First-principles data

Within SOGGA, PbRuTeO6 (P312) is found to have a magnetization M of 0.22 μB per atom.
Within r2SCAN+rVV10, Ni4InGe3 (Im-3m, #229) (on the lattice of Ni4AlGe3) is found to have a magnetization M of 0.00 μB per atom.
MgMn2Se2Te (Imm2) (on the lattice of MgZn2Se2Te) was studied in vdW-DF-C09, where its magnetization M equals 1.67 μB per atom.
MnPt4 (I4/m, #87) was studied in mBEEF (remark: not the ground state), where its magnetization M equals 0.91 μB per atom.